At the r2SCAN level, a Lu-for-Nb substitution (Lu_{Nb}) in rhombohedral LN in R3c, no. 161 (1 out of 8) shows a lattice constant a of 5.185 Å, a lattice constant c of 14.08 Å, a mean distance from the doped site to its 6 nearest neighbours of 2.176 Å and a change in volume per atom of 2.516 %.
At the LAK level, neutral antisite Zr on the Cr sublattice (Zr_{Cr}) in alpha-ZrCr2 (24-site supercell) shows a density of states within about 0.4 eV of the Fermi level of 0.803 states/eV per atom.
At the PBEsol level, neutral antisite Si on the Mn sublattice (Si_{Mn}) (next to 11 Mn and 1 Si) in tetragonal Mn8Si in I4/mmm, no. 139 (27-site supercell) (remark: doubtful) shows a spin polarisation near the Fermi level of -0.57 % and a largest spin moment on one atom of 1.212 μB.
At the r2SCAN level, Cd substituting for Ga (site 2 of 2) in Ga3BP4 in P-4m2 (1 in 12) shows a lattice constant a of 3.661 Å, a lattice constant c of 10.82 Å, a mean distance from the doped site to its 4 nearest neighbours of 2.472 Å and a change in volume per atom of 1.128 %.
At the DD-r2SCANH level, CsRbNa2Cd2O4 in C2 shows a computed band gap of 3.71 eV.
According to HSE06, the rhombohedral PdPbF6 (11-20) surface in R-3m, no. 166 (film 7.3 angstroms in thickness) has an ionization potential of 9.99 eV.
According to r2SCAN, BaLaCuS3 in P21/m has a shortest distance between two atoms of 2.323 Å.
According to HISS+SOC, cubic Ir2ZnAl in Fm-3m, no. 225 has a computed band gap of 0.00 eV.
At the r2SCAN level, the (110) surface of Ni2AgCu5 in Pmm2 (10.4 Å film) shows a surface energy of 1.53 J/m2.
According to r2SCAN, tetragonal ordered In0.2Ga0.4Al0.4N in I4mm, no. 107 has a lattice constant a of 3.023 Å and a lattice constant c of 21.34 Å.
At the MACE-MPA-0 (machine-learned potential) level, RhCu2In in I-4m2 shows a shear modulus (Hill average) of 40.56 GPa, a Young's modulus (Hill average) of 110.0 GPa, an elastic constant C11 of 154.8 GPa, an elastic constant C12 of 112.1 GPa, an elastic constant C13 of 113.6 GPa and an elastic constant C33 of 151.4 GPa.
At the SG4 level, the (100) surface of ZrMo4 in I4/m (7.2 Å film) shows a work function of 4.27 eV.
According to PBEsol, a Zn-for-Au substitution (Zn_{Au}) (14-fold site) in tetragonal Ca3ScAu4 in P4/mmm, no. 123 (1 out of 16) has a substitution energy of 1.12 eV.
At the r2SCAN level, a neutral vacant Sb site (Va_{Sb}) (site 8 of 8) in trigonal ordered In0.375Ga0.625Sb in P3m1, no. 156 (relative to the pure elements, supercell of 48 atoms) (remark: doubtful) shows a formation energy of 2.07 eV.
At the LDA level, the rhombohedral ordered Sn0.8Ge0.2Te (11-20) surface in R-3m, no. 166 (film 6.6 angstroms in thickness) (remark: doubtful: the cells may differ in a second way, such as a distortion that only some of them made, so their differences needn't come from the stated change) shows an ionization potential of 4.67 eV.
At the LDA level, monoclinic AgCrTiS4 in P2, no. 3 shows a largest spin moment on one atom of 3.042 μB.
At the AM05 level, the (100) surface of BiF3 in Pnma (13.0 Å film) shows an electron affinity of 2.78 eV.
According to LDA, a Zn-for-Ga substitution (Zn_{Ga}) (site 3 of 7) in monoclinic Ga7P5Sb2 in Cm, no. 8 (1 out of 21) (remark: doubtful: it includes the strain energy of another functional's geometry) has a substitution energy of -0.02 eV.
According to HSE06+D3(BJ), Hf3S4Te2 in P3m1 has a density of states within about 0.4 eV of the Fermi level of 0.142 states/eV per atom.
According to r2SCAN, a neutral vacant Ba site (Va_{Ba}) in trigonal Ba2Rh in P-3m1, no. 164 (27-site supercell) has a density of states within about 0.4 eV of the Fermi level of 0.792 states/eV per atom.
According to optB88-vdW, monoclinic MoWCoNi2Si4 in Cm, no. 8 has a density of states within about 0.4 eV of the Fermi level of 0.515 states/eV per atom.
At the HSE06 level, a Sc-for-Y substitution (Sc_{Y}) in tetragonal YNiAl5 in P4/mmm, no. 123 (1 out of 4) shows a density of states within about 0.4 eV of the Fermi level of 0.267 states/eV per atom.
According to PBEsol, a Ti-for-Fe substitution (Ti_{Fe}) in L12 Ni3Fe in Pm-3m, no. 221 (25% Ti doping) has a density of states within about 0.4 eV of the Fermi level of 0.811 states/eV per atom, a spin polarisation near the Fermi level of -42.40 %, a net spin moment of the cell of 14.45 μB and a largest spin moment on one atom of 2.948 μB.
According to r2SCAN, a Mn-for-Cu substitution (Mn_{Cu}) (next to 10 Cu and 2 Ge) in tetragonal Cu8Ge in I4/mmm, no. 139 (1 out of 24) has a density of states within about 0.4 eV of the Fermi level of 0.324 states/eV per atom, a spin polarisation near the Fermi level of -5.67 %, a net spin moment of the cell of 4.038 μB and a largest spin moment on one atom of 3.873 μB.
At the HSE06 level, the (10-11) surface of Pd2AgSn4 in R-3m (3.7 Å film) (remark: doubtful) shows a density of states within about 0.2 eV of the Fermi level of 0.569 states/eV per atom.
At the r2SCAN level, rhombohedral Y8SiBi3Te4 in R-3m, no. 166 shows a density of states within about 0.4 eV of the Fermi level of 0.354 states/eV per atom.
According to r2SCAN, monoclinic Pd6SnBi2 in Cm, no. 8 has a lattice constant a of 5.713 Å, a lattice constant b of 5.714 Å and a lattice constant c of 11.03 Å.
According to r2SCAN, a Sb-for-As substitution (Sb_{As}) (next to 3 Hf and 3 Y) in rhombohedral Y5Hf3As8 in R-3m, no. 166 (1 out of 16) has a density of states within about 0.4 eV of the Fermi level of 0.307 states/eV per atom.
According to GFN1-xTB (tight binding), orthorhombic TiSi6C7 in Imm2, no. 44 has a bulk modulus of 191 GPa.
At the r2SCAN level, monoclinic Cu2MoO5 in C2/m, no. 12 shows a mean distance from Mo to its 4 nearest neighbours of 1.776 Å.
According to PET-OMat-S (machine-learned potential), tetragonal TiCoPtGa in I-4m2, no. 119 has an elastic constant C44 of 77.70 GPa and a Poisson's ratio (Hill average) of 0.344.
According to PBEsol, orthorhombic YCu2Si2 in Fmmm, no. 69 has an elastic Debye temperature of 488.1 K.